Calculated properties

- reaction Al(C2H5)3* + ZrCpCl3* → Al(C2H5)3Cl* + ZrCpCl2* on Al-terminated D023-ZrAl3(110): harmonic transition-state theory on optB88-vdW//rev-vdW-DF2 (remark: the same calculation in rev-vdW-DF2 missed its lab check on barriers) log10 of the forward rate constant in s⁻¹ (200 °C, per site at unit coverages) 6.1, log10 of the forward rate constant in s⁻¹ (300 °C, per site at unit coverages) 7.3, log10 of the forward rate constant in s⁻¹ (400 °C, per site at unit coverages) 8.2, log10 of the backward rate constant in s⁻¹ (300 °C, per site at unit coverages) 4.8
- α-cristobalite SiO2(101) with 4.9 single silanols per nm², reaction Si-O-H* + SiMe3(NMe2) → Si-O-SiMe3* + HNMe2 (next cycle's ligand exchange; following O-H* + SiCl4 → O-SiCl3* + HCl and then O-SiCl3* + H2O → O-SiCl2(OH)* + HCl and then O-SiCl2(OH)* + H2O → O-SiCl(OH)2* + HCl and then O-SiCl(OH)2* + H2O → O-Si(OH)3* + HCl; the grafted Si is bonded to one O of the surface), 1.63 nm² cell: r2SCAN+rVV10 length of the new Si-O bond in the product 1.66 Å
- HI* dissociation into H* and I* on CO-covered Mo(110) (CO coverage 12.5 nm⁻²), 1.12 nm² cell: r2SCAN+rVV10//rev-vdW-DF2 (remark: the same calculation in rev-vdW-DF2 missed its lab check on clean surfaces' barriers; the saddle is mainly another motion than the bond's breaking) activation barrier from the adsorbed reactant 0.38 eV, reverse activation barrier from the separately adsorbed products 2.35 eV, energy of the transition state relative to the gas-phase reactant 0.23 eV
- HfZrO4 (Pc), S replacing O (S(O)), on the O site with 2 Hf + 2 Zr neighbours at a mean 2.19 Å, net spin 1 μB at charge +5 and 0 μB at charge +4, in a metastable form at charge +4: HSE06 + one-dimensional multiphonon theory (remark: it has rearranged away from the named sites; one charge is never the lowest (negative U); an unsure charge correction; one vibration describes it poorly; a lower structure may be missing; the host also self-traps holes; the repulsion is overstated; such values missed their lab check badly, and real capture can be far faster) direct multiphonon capture cross-section at 300 K (hole capture at charge +4) 6.5e-22 cm², direct multiphonon capture cross-section at 150 K (hole capture at charge +4) 2e-24 cm², direct multiphonon capture cross-section at 450 K (hole capture at charge +4) 1.1e-20 cm², direct multiphonon capture coefficient at 300 K (hole capture at charge +4) 4.8e-15 cm³/s, activation energy of the capture cross-section near 300 K (hole capture at charge +4) 0.20 eV
- amorphous multicomponent oxide with In, Ga and Zn cations in a mole ratio of 1:3:2, Ga atom (bonded to 4 O; 3.24 Å from the defect) at an O vacancy with one H 3.9 Å away (charge -1; as H on metal; the missing O was bonded to 2 Ga and 1 Zn; the metals nearest to the vacant site are Zn at 1.2 Å, Ga at 1.8 Å, Ga at 2.2 Å, Zn at 3.1 Å and Zn at 3.6 Å): r2SCAN meta-GGA (remark: such values missed their lab check; a learned potential made the glass; metals trap two of the electrons, and in HSE06 such forms are almost never as stable as charge +1; includes a lasting rearrangement of the glass) quadrupole coupling C_Q of ⁷¹Ga -18.3 MHz, field-gradient asymmetry η 0.74
- monoclinic ZrO2 (P21/c), C on O's site next to Si on Zr's site, charge +3, at a 3-fold site of O, C1 symmetry, local vibrational mode: the highest of 3, mainly a stretch of O-C: HSE06 at r2SCAN's lattice (remark: its lab check passed, but had no case like this) harmonic wavenumber 1290 cm-1
- reaction Ru(cymene)(tmm)* → Ru(cyclo[C(C(CH3)2)CHCHC(CH3)CHCH])(tmm)* + H* on Ru(0001) precovered with 1.9 tmm per nm², 1.59 nm² cell, cymene: p-cymene, tmm: trimethylenemethane: r2SCAN+rVV10//rev-vdW-DF2 (remark: the same calculation in rev-vdW-DF2 missed its lab check on clean surfaces' barriers; the barrier may be too high, as the path starts above the reactants' lowest state) activation barrier from the adsorbed reactant 0.71 eV
- zircon-type HfSiO4, Sc replacing Si (Sc(Si)), with the pure elements as reservoirs: HSE06 hybrid DFT (remark: a hybrid suits this metal reservoir poorly; not checked against measurements) formation energy with Fermi level in mid gap 0.95 eV, most stable charge with Fermi level in mid gap -1 e, formation energy with Fermi level at valence band top (charge -1) 4.57 eV